Calculated properties

compound & space group & case & method & result \\
\hline
D03 Fe$_{3}$Si & - & (110) face, 3.9 Å film & GGA-PBEsol & density of states within about 0.2 eV of the Fermi energy 1.115 states/eV per atom; spin polarisation near the Fermi level -41.65 %; largest local magnetic moment (spin contribution) 2.577 μ_B \\
Zr$_{4}$CN & Cmmm & (100) face, 7.6 Å film & WC & density of states within about 0.2 eV of the Fermi energy 0.753 states/eV per atom \\